1. AgAu3Zn2 (Cmmm): DFT-r2SCAN nearest neighbours (Au–Zn) 2.66 Å, nearest neighbours (Ag–Au) 2.77 Å
2. PuAuRbTe₃ (No. 63): r²SCAN+rVV10 nearest neighbours (Au–Te) 2.73 Å, nearest neighbours (Pu–Te) 3.04 Å, nearest neighbours (Rb–Te) 3.65 Å
3. PtPd₃Sr₂Si₄ (No. 115): DFT-r2SCAN nearest neighbours (Pd–Si) 2.47 Å, nearest neighbours (Pt–Si) 2.47 Å, nearest neighbours (Sr–Pd) 3.26 Å
4. ErNdK₂Te₄ (No. 10): r²SCAN+rVV10 nearest neighbours (Er–Te) 3.08 Å, nearest neighbours (Nd–Te) 3.16 Å, nearest neighbours (K–Te) 3.45 Å
5. ReHoBa₂O₆ (No. 225): DFT-r2SCAN nearest neighbours (Re–O) 1.96 Å, nearest neighbours (Ho–O) 2.21 Å, nearest neighbours (Ba–O) 2.96 Å
6. InPt₄Sr (No. 216): DFT-r2SCAN nearest neighbours (Pt–Pt) 2.70 Å, nearest neighbours (Pt–In) 3.18 Å, nearest neighbours (Sr–Pt) 3.19 Å
7. Au₄Mg₂YCa (No. 123): DFT-r2SCAN nearest neighbours (Mg–Au) 2.97 Å, nearest neighbours (Y–Au) 2.97 Å, nearest neighbours (Ca–Au) 3.02 Å
8. VN₃H₉F₃ (No. 14): r²SCAN+U+rVV10 nearest neighbours (N–H) 1.02 Å, nearest neighbours (H–F) 1.86 Å, nearest neighbours (V–F) 1.90 Å